First-principles data

Crystal  Symmetry  Method  E_form [eV/atom]
rubidium ruthenium bromide (RbRuBr₆)  R-3m  r2SCAN+rVV10  -0.72
Hf-Rh-Ir-Bi compound Hf₃RhIr₂Bi₃  P3m1  r2SCAN+rVV10  -0.71